{"formula": "TbPt3H", "sg": "R3m", "case": "(11-20) surface", "xc": "r2SCAN", "remark": "on (11−20), next to Pt", "barrier to splitting adsorbed CH4 in r2SCAN [eV]": 1.16, "barrier to splitting gaseous CH4 in r2SCAN [eV]": 0.86, "transition-state energy for splitting CH4 in r2SCAN [eV]": 0.86}